DFT results

- low-cristobalite SiO2(101) (single-silanol coverage: 4.9 nm⁻²), band of the Si-O stretch of OH bonded to Hf and Si (one mode per cell) at the reacting site after the step O-HfCl3* + H → O-HfCl2* + HCl (earlier: HfCl4 binds at O-H and loses Cl as HCl), 1.6 nm² surface cell: r²SCAN+rVV10 (remark: such values missed their lab check in r2SCAN+rVV10; the product may have lower forms; less sure, as it couples to atoms that were held) harmonic wavenumber 816 cm-1, harmonic wavenumber with D in place of H 799 cm-1